Simulation summary

Within r2SCAN meta-GGA, Ti3NbV2Bi2 (I4mm) is found to have a ΔEf of -0.01 eV atom⁻¹.
ZnCd2Al2Te6 (P1) was studied in GGA-PBEsol, where its ΔEf equals -0.37 eV atom⁻¹.
Sc₂Se₃ (Pnma, #62) was studied in DFT-LDA (remark: doubtful: it includes the strain energy of another functional's geometry), where its ΔEf equals -1.68 eV atom⁻¹.
Within PET-OMat-S (machine-learned potential), CaNiZnSi₂ (I4̄m2, #119) is found to have a ΔEf of -0.46 eV atom⁻¹.
Within GGA-PBEsol, ordered Cd₀.₂₅Mg₀.₅Zn₀.₂₅Se₀.₂₅Te₀.₇₅ (Amm2, #38) is found to have a ΔEf of -0.64 eV atom⁻¹.
MnIrPtAu (Pmmm, #47) was studied in AM05 (remark: doubtful: it includes the strain energy of another functional's geometry), where its ΔEf equals 0.01 eV atom⁻¹.
ZrPtS₃Te (P3m1, #156) was studied in optB88-vdW, where its ΔEf equals -1.04 eV atom⁻¹.
MoTa4NbC6 (P3m1) was studied in rMS-RPBEl, where its ΔEf equals -0.46 eV atom⁻¹.
Within TM, SrYZn₂Ga₂ (P3̄m1, #164) (remark: doubtful: the cell isn't fully relaxed) is found to have a ΔEf of -0.51 eV atom⁻¹.
Within r2SCAN meta-GGA, ordered LaGaTe₀.₅Se₁.₅ (Pm, #6) is found to have a ΔEf of -1.51 eV atom⁻¹.
Within AM05, ordered Ga₀.₈Al₀.₂P₀.₆As₀.₄ (Imm2, #44) is found to have a ΔEf of -0.40 eV atom⁻¹.
YIr₃B₂ (P6/mmm, #191) was studied in RPA@r²SCAN (remark: doubtful: it includes the strain energy of another functional's geometry), where its ΔEf equals -0.70 eV atom⁻¹.
ordered Cd₀.₈Mg₀.₂Se₀.₂Te₀.₈ (R3m, #160) was studied in r2SCAN meta-GGA, where its ΔEf equals -0.69 eV atom⁻¹.
MgHf₂Sn (P4/mmm, #123) was studied in rMS-RPBEl, where its ΔEf equals -0.20 eV atom⁻¹.
Within SCAN, HfNi₂P₂ (I4/mmm, #139) (remark: doubtful: it includes the strain energy of another functional's geometry) is found to have a ΔEf of -0.79 eV atom⁻¹.
HgGa4As4S (R3m) was studied in r2SCAN meta-GGA, where its ΔEf equals -0.43 eV atom⁻¹.
Within DFT-LDA, KFePb₂O₆ (R3, #146) (remark: not the ground state; doubtful: it relaxed to a cell whose proportions differ from the given one's by over 8%) is found to have a ΔEf of -1.46 eV atom⁻¹.
ordered Cs₀.₅Rb₀.₅Li₂As (Pmm2, #25) was studied in rSCAN, where its ΔEf equals -0.68 eV atom⁻¹.
InAlS₃ (R3c, #161) was studied in r2SCAN meta-GGA, where its ΔEf equals -0.95 eV atom⁻¹.
Within PET-MAD-S 1.6 (machine-learned potential), Rh₇Sn (Fm3̄m, #225) is found to have a ΔEf of -0.12 eV atom⁻¹.
Al4N3P (I-42m) was studied in GGA-PBEsol, where its ΔEf equals -1.07 eV atom⁻¹.
BaLuO₆Br (P312, #149) was studied in MACE-MPA-0 (machine-learned potential), where its ΔEf equals -1.60 eV atom⁻¹.
W₂P₃ (P6₃/mmc, #194) was studied in r²SCAN+D3(BJ), where its ΔEf equals -0.16 eV atom⁻¹.
HfZrPtS6 (P3m1) was studied in HSE06+D3(BJ), where its ΔEf equals -1.42 eV atom⁻¹.
AgBSe₂ (I4̄2d, #122) was studied in r²SCAN+SOC, where its ΔEf equals -0.13 eV atom⁻¹.
SnSe (I4/m, #87) was studied in r²SCAN+rVV10, where its ΔEf equals -0.36 eV atom⁻¹. As measured, SnSe (Pnma) has a formation enthalpy of -21.7 kcal/mol (298 K, hot-zone calorimetry).
Within HSE06 hybrid DFT, HfTaNb₄N₆ (P6̄m2, #187) is found to have a ΔEf of -1.31 eV atom⁻¹.
Within r2SCAN meta-GGA, SrRhZn (P6̄m2, #187) is found to have a ΔEf of -0.37 eV atom⁻¹.
In₄Al₂PAs₅ (P3m1, #156) was studied in r2SCAN meta-GGA, where its ΔEf equals -0.44 eV atom⁻¹.
Within vdW-DF2, Ba₃Fe₂PbO₉ (P3̄m1, #164) (remark: not the ground state; doubtful: it includes the strain energy of another functional's geometry) is found to have a ΔEf of -2.22 eV atom⁻¹.
Within PBEsol+D3(BJ), Ba₂CaCdC₄O₁₂ (Pm, #6) (remark: doubtful: it includes the strain energy of another functional's geometry) is found to have a ΔEf of -2.26 eV atom⁻¹.
Cd₂SiTe₄ (I4̄2m, #121) was studied in r²SCAN+D3(BJ)-ATM, where its ΔEf equals -0.33 eV atom⁻¹.